{"formula": "Ga₁₃.₉Sn₁₂.₄In₁₁.₃O₆₂.₅ glass", "xc": "r²SCAN with HSE06's shift", "remark": "a learned potential made the glass", "refractive index at 633 nm": 2.026}
{"formula": "amorphous Si50H40N10 at 1.798 g/cm³", "xc": "r²SCAN with HSE06's shift", "remark": "a learned potential made the glass; this method failed a lab check: refractive index", "refractive index at 633 nm": 2.838}
{"formula": "amorphous Si46H27C14N13 at 2.032 g/cm³", "xc": "r²SCAN with HSE06's shift", "remark": "a learned potential made the glass; this method failed a lab check: refractive index", "refractive index at 633 nm": 2.555}
{"formula": "SiC₀.₀₈₅N₀.₆₁ glass (mass density 2.618 g cm⁻³)", "xc": "r²SCAN with HSE06's shift", "remark": "a learned potential made the glass; this method failed a lab check: refractive index", "refractive index at 633 nm": 2.927}
{"formula": "SiN₀.₅₆₂ glass (mass density 2.362 g cm⁻³)", "xc": "r²SCAN with HSE06's shift", "remark": "a learned potential made the glass; this method failed a lab check: refractive index", "refractive index at 633 nm": 3.153}
{"formula": "Zn₂₃.₉Al₁₀Sn₆.₅Ga₃O₅₆.₅ glass", "xc": "r²SCAN with HSE06's shift", "remark": "a learned potential made the glass", "refractive index at 633 nm": 1.928}
{"formula": "Zn₂₃.₁Al₁₅.₈Ga₃.₂Mg₃.₂O₅₄.₈ glass", "xc": "r²SCAN with HSE06's shift", "remark": "a learned potential made the glass", "refractive index at 633 nm": 1.821}
{"formula": "In₃₇.₆Ge₂O₆₀.₄ glass", "xc": "r²SCAN with HSE06's shift", "remark": "a learned potential made the glass", "refractive index at 633 nm": 2.150}
{"formula": "In₂₈.₈Si₄.₇Zn₃.₉Hf₂O₆₀.₆ glass", "xc": "r²SCAN with HSE06's shift", "remark": "a learned potential made the glass", "refractive index at 633 nm": 2.021}
{"formula": "Sn₁₂.₂Zn₁₁.₁Zr₈.₅Hf₅.₂O₆₃ glass", "xc": "r²SCAN with HSE06's shift", "remark": "a learned potential made the glass", "refractive index at 633 nm": 2.070}
{"formula": "Zn0.55Ga0.38In0.07Ox glass", "xc": "r²SCAN with HSE06's shift", "remark": "a learned potential made the glass", "refractive index at 633 nm": 1.973}
{"formula": "In₂₆.₈Si₉.₁Sn₁.₉O₆₂.₂ glass", "xc": "r²SCAN with HSE06's shift", "remark": "a learned potential made the glass", "refractive index at 633 nm": 1.945}
{"formula": "SiB:H glass (15 at.% Si, 52 at.% B and 33 at.% H, mass density 1.622 g cm⁻³)", "xc": "r²SCAN with HSE06's shift", "remark": "a learned potential made the glass; this method failed a lab check: refractive index", "refractive index at 633 nm": 2.758}
{"formula": "amorphous Sn80Zn14In6 oxide", "xc": "r²SCAN with HSE06's shift", "remark": "a learned potential made the glass", "refractive index at 633 nm": 2.112}
{"formula": "Sn₂₂.₅In₉.₅Zn₄.₄O₆₃.₆ glass", "xc": "r²SCAN with HSE06's shift", "remark": "a learned potential made the glass", "refractive index at 633 nm": 2.085}
{"formula": "Zn₂₅.₁Ga₁₄.₁Sn₄.₈O₅₅.₉ glass", "xc": "r²SCAN with HSE06's shift", "remark": "a learned potential made the glass", "refractive index at 633 nm": 1.992}
{"formula": "SiNO glass (atomic ratio Si:N:O = 47:43:10, mass density 2.589 g cm⁻³)", "xc": "r²SCAN with HSE06's shift", "remark": "a learned potential made the glass; this method failed a lab check: refractive index", "refractive index at 633 nm": 2.159}
{"formula": "In₃₇.₂Sn₂.₄O₆₀.₅ glass", "xc": "r²SCAN with HSE06's shift", "remark": "a learned potential made the glass", "refractive index at 633 nm": 2.166}
{"formula": "SiN:H glass (57 at.% Si, 37 at.% N and 6 at.% H, mass density 2.609 g cm⁻³)", "xc": "r²SCAN with HSE06's shift", "remark": "a learned potential made the glass; this method failed a lab check: refractive index", "refractive index at 633 nm": 2.977}
{"formula": "SiC₀.₁₂₃N₀.₆₃₂ glass (mass density 2.691 g cm⁻³)", "xc": "r²SCAN with HSE06's shift", "remark": "a learned potential made the glass; this method failed a lab check: refractive index", "refractive index at 633 nm": 3.056}
{"formula": "amorphous In76Ga14Zn10 oxide", "xc": "r²SCAN with HSE06's shift", "remark": "a learned potential made the glass", "refractive index at 633 nm": 2.119}
{"formula": "amorphous Zn35Si29Sn22Ga14 oxide", "xc": "r²SCAN with HSE06's shift", "remark": "a learned potential made the glass", "refractive index at 633 nm": 1.817}
{"formula": "amorphous Si51C24H13N12 at 2.488 g/cm³", "xc": "r²SCAN with HSE06's shift", "remark": "a learned potential made the glass; this method failed a lab check: refractive index", "refractive index at 633 nm": 2.906}
{"formula": "amorphous Sn56Mg21Ga16In7 oxide", "xc": "r²SCAN with HSE06's shift", "remark": "a learned potential made the glass", "refractive index at 633 nm": 1.994}
{"formula": "amorphous Si58C22H12O8 at 2.474 g/cm³", "xc": "r²SCAN with HSE06's shift", "remark": "a learned potential made the glass; this method failed a lab check: refractive index", "refractive index at 633 nm": 3.240}
{"formula": "amorphous In42Si29Zn29 oxide", "xc": "r²SCAN with HSE06's shift", "remark": "a learned potential made the glass", "refractive index at 633 nm": 1.872}
{"formula": "amorphous Si62Na23La15 oxide", "xc": "r²SCAN with HSE06's shift", "remark": "a learned potential made the glass", "refractive index at 633 nm": 1.579}
{"formula": "In₂₆.₃Mg₁₂.₃Ga₃.₈O₅₇.₅ glass", "xc": "r²SCAN with HSE06's shift", "remark": "a learned potential made the glass", "refractive index at 633 nm": 2.013}
{"formula": "amorphous In44Zn37Sn19 oxide", "xc": "r²SCAN with HSE06's shift", "remark": "a learned potential made the glass", "refractive index at 633 nm": 2.121}
{"formula": "SiNOH glass (atomic ratio Si:N:O:H = 62:7:7:24, mass density 2.322 g cm⁻³)", "xc": "r²SCAN with HSE06's shift", "remark": "a learned potential made the glass; this method failed a lab check: refractive index", "refractive index at 633 nm": 3.547}
{"formula": "Zn₂₄.₈Sn₁₁.₁In₆.₈O₅₇.₃ glass", "xc": "r²SCAN with HSE06's shift", "remark": "a learned potential made the glass", "refractive index at 633 nm": 2.088}
{"formula": "Sn₁₉.₈In₁₃.₆Zn₃.₃O₆₃.₃ glass", "xc": "r²SCAN with HSE06's shift", "remark": "a learned potential made the glass", "refractive index at 633 nm": 2.113}